Computed values

Bi7 F11 O5 (space group C2, no. 5) / r²SCAN / formation enthalpy -2.20 eV/atom
Mg1 S1 Se1 Zn1 (space group Pna21, no. 33) / r2SCAN+rVV10 / bulk modulus B 64 GPa
dhcp La (space group P63/mmc, no. 194) / r²SCAN / ρ 6.19 g/cc / ΔE vs. competing phases 0 meV per atom / energy of cohesion 3.93 eV/atom / DOS(E_F) 1.63 per eV per atom; vs observed: density = 6.2 g/cm³ (hexagonal), cohesive energy = 431 kJ/mol (heat of atomisation)
SrBi2O4 (space group C2/m), Ta on Bi's site / the study of a defect in HSE06 (with r2SCAN+rVV10's lattice and size correction) / HSE06 donor ionization energy 1.25 eV / HSE06 ionization energy of the deepest defect level, measured from the nearer band edge 1.25 eV